## Cr adsorbed on free-standing single-layer 2H-WSe$_2$
rev-vdW-DF2 results
equilibrium charge state at midgap: 0.00 e

## Mo-site Pd in free-standing 2H-MoTe$_2$ single layer
r2SCAN+rVV10 results
equilibrium charge state at midgap: 0.00 e

## substitutional S on the Sn site in freestanding 1T-SnS$_2$ monolayer
rev-vdW-DF2 results
remark: a further charge may be stable
equilibrium charge state at midgap: 0.00 e

## H adatom on freestanding monolayer 1T-SnSe$_2$
dielectric-dependent range-separated hybrid r2SCAN results
equilibrium charge state at midgap: 1 e
most positive thermodynamically stable charge: 1 e
lower limit of the stable charge-state range: -1 e

## OH on Se's site in free-standing monolayer 2H-MoSe2
rev-vdW-DF2 results
equilibrium charge state at midgap: 1 e

## substitutional W on the Pt site in freestanding 1T-PtSe$_2$ monolayer
r2SCAN+rVV10 results
equilibrium charge state at midgap: 0.00 e

## Ag on S's site in free-standing monolayer 2H-MoS2
r2SCAN+rVV10 results
equilibrium charge state at midgap: 0.00 e

## substrate-free 1L h-BN with one adsorbed Mg atom
r2SCAN+rVV10 results
equilibrium charge state at midgap: 0.00 e

## O_Bi in free-standing monolayer BiOCl
dielectric-dependent range-separated hybrid r2SCAN results
remark: a further charge may be stable
equilibrium charge state at midgap: -1 e
most positive thermodynamically stable charge: 2 e
lower limit of the stable charge-state range: -2 e

## sulfur adatom on a single layer of GaS in vacuum, with no substrate
rev-vdW-DF2 results
equilibrium charge state at midgap: 0.00 e

## W-site Nb in free-standing 2H-WS$_2$ single layer
r2SCAN+rVV10 results
equilibrium charge state at midgap: -1 e

## F_Se in free-standing monolayer InSe
rev-vdW-DF2 results
equilibrium charge state at midgap: 1 e